Crystal, Symmetry, Case, Theory, Remark, Substitutional energy [eV]
Li5HF4, R-3m, "Pd substituting for Li (site 2 of 3), 1 in 20", r²SCAN+D3(BJ)-ATM, -, 3.08
TiPbLa2O6, "R3, No. 146", "Bi at the Pb position (Bi_{Pb}), sublattice concentration 1/4", DFT-r2SCAN, -, 1.13
Ag3AsS4, "Pmn2_1, No. 31", "Zn at the As position (Zn_{As}), sublattice concentration 1/4", PET-OMat-S (machine-learned potential), -, 0.45
Cu2Sn, P4/nmm, "Ge substituting for Sn, 1 in 8", DFT-r2SCAN, -, 0.29
Ti3Zr2HfN6, "P2/m, No. 10", "C at the N position (C_{N}) (next to 4 Ti and 2 Zr), sublattice concentration 1/12", DFT-PBEsol, -, 1.63
MgBa2O3, "C2/c, No. 15", "As at the O position (As_{O}) (site 1 of 4), sublattice concentration 1/12", DFT-HSE06, doubtful: it includes the strain energy of another functional's geometry, 5.77
Al2Ga4P3As3, "P-4m2, No. 115", "Sn at the Ga position (Sn_{Ga}) (site 1 of 2), sublattice concentration 1/16", DFT-HSE06, doubtful, 2.05
Co6NbTi, "Fm-3m, No. 225", "Zr at the Ti position (Zr_{Ti}), sublattice concentration 1/4", DFT-r2SCAN, -, 0.50
MgCdZn6S8, P-42m, "Bi substituting for Zn (site 1 of 3), 1 in 12", DFT-HSE06, "doubtful: the run may have ended in a false, metastable or unconverged electronic or spin state", 3.85
Sc2YN3, "Cmcm, No. 63", "P at the N position (P_{N}) (next to 2 Sc and 3 Y), sublattice concentration 1/18", DFT-PBEsol, -, 2.73
Sc4C2SSe, "P-6m2, No. 187", "P at the C position (P_{C}), sublattice concentration 1/8", MACE-MPA-0 (machine-learned potential), -, -1.26
Ga4Zn3MgBa2, "C222, No. 21", "Au at the Zn position (Au_{Zn}) (5-fold site), sublattice concentration 1/9", DFT-HSE06, -, -0.60
Rb3KAg2Sb2, Pm, "Ba substituting for K, 1 in 4", optB88-vdW, doubtful: it includes the strain energy of another functional's geometry, 0.04
Zr2HfSe2Te4, "P1, No. 1", "Sb at the Te position (Sb_{Te}) (site 1 of 4), sublattice concentration 1/16", DFT-r2SCAN, doubtful: it includes the strain energy of another functional's geometry, 1.58
In5AsSb4, "I-4, No. 82", "Sn at the Sb position (Sn_{Sb}), sublattice concentration 1/12", SevenNet-0 (machine-learned potential), -, 0.40
Pd4HfSc3, "R-3m, No. 166", "W at the Hf position (W_{Hf}), sublattice concentration 1/4", DFT-PBEsol, doubtful, 2.73
Al3Ga3In2P8, "Pm, No. 6", "Pb at the Al position (Pb_{Al}) (site 2 of 3), sublattice concentration 1/6", DFT-PBEsol, -, 2.36
CuCo3NbTa, "Amm2, No. 38", "Mo at the Ta position (Mo_{Ta}), sublattice concentration 1/6", r²SCAN-L, doubtful: it includes the strain energy of another functional's geometry, 0.47
Ca2Cu3InGa4, P-4m2, "Ge substituting for In, 1 in 4", DFT-HSE06, -, -0.13
rutile GeO2, P42/mnm, "Se substituting for Ge, 1 in 16", DFT-PBEsol, -, 4.41
Sn4Rh6La, "P-6m2, No. 187", "In at the Sn position (In_{Sn}) (9-fold site), sublattice concentration 1/12", MS-B86bl, doubtful: it includes the strain energy of another functional's geometry, 1.07
fergusonite LuNbO4, C2/c, "La substituting for Lu, 1 in 4", DFT (LDA), doubtful: it includes the strain energy of another functional's geometry, 0.40
ZnGeO3, Pnma, "Te substituting for Zn, 1 in 8", DFT-PBEsol, -, 4.68
Au7Pd, "Fm-3m, No. 225", "Ni at the Pd position (Ni_{Pd}), sublattice concentration 1/4", optPBE-vdW, -, 0.73
B1 InP, -, "S at the P position (S_{P}), sublattice concentration 1/16", PET-OMAD-S (machine-learned potential), -, -1.30
NaCl-type SnSe, -, "Zn at the Sn position (Zn_{Sn}), sublattice concentration 1/16", DFT (LDA), doubtful: it includes the strain energy of another functional's geometry, 0.53
InS, "Pnnm, No. 58", "Bi at the S position (Bi_{S}), sublattice concentration 1/16", DFT-HSE06, doubtful: it includes the strain energy of another functional's geometry, 2.56
NbEuNaKO5, "P4/nmm, No. 129", "Ru at the Nb position (Ru_{Nb}), sublattice concentration 1/4", DFT-HSE06, doubtful: it includes the strain energy of another functional's geometry, 8.41
α-ThSi2-type CaSi2, -, "Cd at the Ca position (Cd_{Ca}), sublattice concentration 1/18", r²SCAN+D3(BJ)-ATM, -, 3.30
Ni2YCaAs2, "P6_3/mmc, No. 194", "Zn at the Ni position (Zn_{Ni}), sublattice concentration 1/12", AM05, doubtful: it includes the strain energy of another functional's geometry, 0.34
chalcopyrite ZnGeP2, -, "Ti at the Ge position (Ti_{Ge}), sublattice concentration 1/8", DFT-HSE06, -, -0.51
ZnNiAs, "F-43m, No. 216", "Ag at the Ni position (Ag_{Ni}), sublattice concentration 1/8", MACE-MPA-0 (machine-learned potential), -, 1.11